First-principles data

Q: What does ωB97X-D3(BJ) give for the first-order saddle point on the gas-phase ligand-exchange pathway from SnH(CH3)3 + BH3 to SnH2(CH3)2 + BH2CH3 (singlet PES)?
A: The interatomic distance R(B-C) of the incipient bond is 2.01 Å and the Mayer bond order of the forming B-C bond is 0.46.